Simulation summary

With r²SCAN+rVV10, we obtain for one CO2 molecule in amorphous SiO2 of low density (at one cell's lowest site, centred 3.18 Å from the nearest atom of the undisturbed glass, closest contact O to O 2.97 Å, at rest) (remark: the glass is a bond-switching model) a net Bader charge on the molecule of -0.02 e, a r_max (longest bond in the molecule) of 1.169 Å, a maximum atomic displacement of the glass of 0.05 Å and a strain energy E_strain of the host glass of 0.01 eV.

Calculations on one CO2 molecule in carbon-doped oxide (SiCOH) with two CH3 for every three Si (amorphous Si₂₇C₁₈O₄₅H₅₄ model) (transition state with closest guest–host pair O···H at 2.14 Å, in one cell's bottleneck centred 2.02 Å from the nearest atom of the glass without the guest) with r²SCAN+rVV10 (remark: the glass is a bond-switching model) yield a net Bader charge on the molecule of -0.04 e, a r_max (longest bond in the molecule) of 1.167 Å, a maximum atomic displacement of the glass of 0.58 Å and a strain energy E_strain of the host glass of 0.30 eV.

With r²SCAN+rVV10, we obtain for one triplet O2 molecule in organosilicate glass (SiCOH) with CH2 as a quarter of its bridges (modelled as Si32C16O48H32) (at one cell's lowest site, centred 2.75 Å from the nearest atom of the undisturbed glass, closest contact O to H 2.65 Å, at rest) (remark: the glass is a bond-switching model; the search can miss sites where the gas takes an electron or reacts) a net Bader charge on the molecule of -0.02 e, a fraction of the gas-phase spin moment remaining localized on the molecule of 0.99, an intramolecular bond distance of 1.225 Å, a maximum atomic displacement of the glass of 0.07 Å and a strain energy E_strain of the host glass of 0.00 eV.

Calculations on one N2 molecule in B/P co-doped amorphous silica (3 B and 2 P per 14 Si, Si₂₈B₆P₄O₇₅ supercell) (static, min.-energy site, 1 cell, d(center–nearest atom) = 2.82 Å in pristine glass, min. contact d(N···O) = 2.91 Å) with r²SCAN+rVV10 (remark: the glass is a bond-switching model) yield a net Bader charge on the molecule of 0.00 e, an intramolecular bond distance of 1.112 Å, a maximum atomic displacement of the glass of 1.08 Å, a strain energy E_strain of the host glass of 0.05 eV and a residual strain energy E_strain after removing the gas of 0.04 eV.

With r²SCAN+rVV10, we obtain for one CO molecule in hydrogenated amorphous silicon carbonitride (a-SiCN:H, 21 at.% H, Si₄₆N₃₂C₂₆H₂₈ cell) (static, min.-energy site, 1 cell, d(center–nearest atom) = 2.16 Å in pristine glass, min. contact d(O···H) = 2.48 Å) (remark: the glass is a bond-switching model; bonds of the glass change; for the intact gas, which may also react with the glass; counted from a lower form of the glass) a net Bader charge on the molecule of -0.05 e, an intramolecular bond distance of 1.140 Å, a maximum atomic displacement of the glass of 3.19 Å and a strain energy E_strain of the host glass of 0.01 eV.

Calculations on one NO molecule in a-SiC:H with 42 at.% H (modeled as Si₄₀C₄₄H₆₀) (saddle point at one simulation cell's bottleneck, Si9C9 ring, centered 1.74 Å from the closest atom of the pristine glass, closest contact O···H = 1.89 Å) with r²SCAN+rVV10 (remark: the glass is a bond-switching model; the search can miss sites where the gas takes an electron or reacts; for the intact gas, which may also react with the glass; the gas is partly an ion, which semilocal DFT favours; the barrier is only a lower bound for its path; a lower path may be missing) yield a net Bader charge on the molecule of -0.37 e, a fraction of the gas-phase spin moment remaining localized on the molecule of 0.94, an intramolecular bond distance of 1.202 Å, a maximum atomic displacement of the glass of 0.48 Å and a strain energy E_strain of the host glass of 0.46 eV.

Calculations on one HF molecule in hydrogenated amorphous silicon carbonitride (a-SiCN:H, 39 at.% H, Si₃₆N₂₂C₂₈H₅₄ cell) (transition state with closest guest–host pair H···N at 1.97 Å, in one cell's bottleneck centred 1.35 Å from the nearest atom of the glass without the guest) with r²SCAN+rVV10 (remark: the glass is a bond-switching model; for the intact gas, which may also react with the glass; what the saddle joins is unconfirmed; the barrier is only a lower bound for its path; a lower path may be missing) yield a net Bader charge on the molecule of -0.07 e, an intramolecular bond distance of 0.952 Å, a maximum atomic displacement of the glass of 1.74 Å and a strain energy E_strain of the host glass of 0.58 eV.

Calculations on one N2 molecule in amorphous SiN:H network in which H makes up 20% of the atoms (Si₄₄N₆₂H₂₆ cell) (at one cell's bottleneck, in a ring of 8 Si and 8 N atoms, centred 1.37 Å from the nearest atom of the undisturbed glass, closest contact N to H 2.02 Å, at the transition state) with r²SCAN+rVV10 (remark: the glass is a bond-switching model; for the intact gas, which may also react with the glass) yield a net Bader charge on the molecule of -0.14 e, an intramolecular bond distance of 1.120 Å, a maximum atomic displacement of the glass of 0.86 Å and a strain energy E_strain of the host glass of 0.63 eV.

Calculations on one Cl2 molecule in Si₃₂P₄O₇₄ model of phosphosilicate glass with one phosphorus atom per eight silicon atoms (static, min.-energy site, 1 cell, d(center–nearest atom) = 2.92 Å in pristine glass, min. contact d(Cl···O) = 2.89 Å) with r²SCAN+rVV10 (remark: the glass is a bond-switching model) yield a net Bader charge on the molecule of 0.01 e, an intramolecular bond distance of 1.982 Å, a maximum atomic displacement of the glass of 0.50 Å and a strain energy E_strain of the host glass of 0.06 eV.

Calculations on one CH4 molecule in a-C:H with 36 at.% H (modeled as C₉₆H₅₄) (lowest-energy interstitial site of one cell, centre 2.25 Å from the nearest pristine host atom, shortest nonbonded contact H···H 1.80 Å, static configuration) with r²SCAN+rVV10 (remark: the glass is a bond-switching model) yield a net Bader charge on the molecule of 0.00 e, a r_max (longest bond in the molecule) of 1.093 Å, a maximum atomic displacement of the glass of 0.14 Å and a strain energy E_strain of the host glass of 0.05 eV.

Calculations on one triplet O2 molecule in carbon-doped oxide (SiCOH) with one CH3 for every three Si (amorphous Si₃₀C₁₀O₅₅H₃₀ model) (at one cell's bottleneck, in a ring of 8 Si and 8 O atoms, centred 1.38 Å from the nearest atom of the undisturbed glass, closest contact O to H 2.36 Å, at the transition state) with r²SCAN+rVV10 (remark: the glass is a bond-switching model; the search can miss sites where the gas takes an electron or reacts) yield a net Bader charge on the molecule of -0.03 e, a fraction of the gas-phase spin moment remaining localized on the molecule of 0.98, an intramolecular bond distance of 1.224 Å, a maximum atomic displacement of the glass of 1.05 Å and a strain energy E_strain of the host glass of 0.36 eV.

With r²SCAN+rVV10, we obtain for one H2O molecule in fluorinated silica glass (SiOF) at 7 at.% F (simulated as Si₃₆F₈O₆₈) (static, min.-energy site, 1 cell, d(center–nearest atom) = 2.54 Å in pristine glass, min. contact d(H···F) = 2.00 Å) (remark: the glass is a bond-switching model) a net Bader charge on the molecule of 0.01 e, a r_max (longest bond in the molecule) of 0.968 Å, a maximum atomic displacement of the glass of 0.24 Å and a strain energy E_strain of the host glass of 0.10 eV.

Calculations on one H2O molecule in amorphous Si4O5N2 (at one cell's bottleneck, in a ring of 6 Si, 3 N and 3 O atoms, centred 1.77 Å from the nearest atom of the undisturbed glass, closest contact H to N 1.87 Å, at the transition state) with r²SCAN+rVV10 (remark: a learned potential made the glass; for the intact gas, which may also react with the glass) yield a net Bader charge on the molecule of -0.03 e, a r_max (longest bond in the molecule) of 0.971 Å, a maximum atomic displacement of the glass of 0.75 Å and a strain energy E_strain of the host glass of 0.57 eV.

Calculations on one triplet O2 molecule in HfSiO₄ (amorphous) (at one cell's bottleneck, in a ring of 3 Hf, 4 Si and 7 O atoms, centred 1.88 Å from the nearest atom of the undisturbed glass, closest contact O to O 2.37 Å, at the transition state) with r²SCAN+rVV10 (remark: a learned potential made the glass; bonds of the glass change; the search can miss sites where the gas takes an electron or reacts; the energy may include a settling of the glass) yield a net Bader charge on the molecule of -0.05 e, a fraction of the gas-phase spin moment remaining localized on the molecule of 0.97, an intramolecular bond distance of 1.222 Å, a maximum atomic displacement of the glass of 0.69 Å and a strain energy E_strain of the host glass of 0.80 eV.

Calculations on one NH3 molecule in amorphous SiO₂ with one OH group per six Si atoms (Si₃₆O₇₅H₆ model) (static, min.-energy site, 1 cell, d(center–nearest atom) = 1.99 Å in pristine glass, min. contact d(N···H) = 1.57 Å) with r²SCAN+rVV10 (remark: the glass is a bond-switching model) yield a net Bader charge on the molecule of 0.09 e, a r_max (longest bond in the molecule) of 1.021 Å, a maximum atomic displacement of the glass of 0.81 Å and a strain energy E_strain of the host glass of 0.31 eV.